We ran r²SCAN+SOC on Rh_Ga (site 2 of 2) in hexagonal gallium sesquisulfide (P61, No. 169) (1 of 12 replaced) and found that its calculated widest gap in the density of states around EF is 1.028 eV and its calculated HOMO-LUMO gap is 1.028 eV. Measurements on undoped Ga2S3 (α) find a band gap of 3.42 eV (77 K, transmission and reflectivity).
We ran r2SCAN on Pd_Nb in layered lithium niobite (1 of 8 replaced) and found that its unit cell dimension a is 2.925 Å, its unit-cell parameter c is 10.43 Å, its doped-site bond distance d_avg, averaged over the 6 nearest neighbours is 2.328 Å and its lattice volume change on a per-atom basis is 1.392 %.
When the (110) surface of Sc5Co4Cu (P4/mmm) (6.5 Å film) is calculated with optB88-vdW (remark: doubtful: it includes the strain energy of another functional's geometry), the specific surface energy is 1.93 J/m2.
We ran HISS+SOC on TaSi2C3 (Cm, No. 8) and found that its DOS within ~0.4 eV of EF is 0.194 states/eV per atom.
We ran MACE-MPA-0+D3(BJ) (machine-learned potential) on KAg3ZrSeS3 (R3m, No. 160) and found that its bulk modulus is 31 GPa.
When Sc2Ag3Ga2 (C2/m) is calculated with r2SCAN, the DOS within ~0.4 eV of EF is 0.512 states/eV per atom.
We ran HSE06 on the MgCuZn2Se4 (100) surface (I-42m, No. 121) (8.4 Å thin film) and found that its calculated energy gap is 0.00 eV.
When the AuAlS2 (110) surface (P2/c, No. 13) (15.7 Å thin film) is calculated with HISS, the calculated energy gap is 2.02 eV.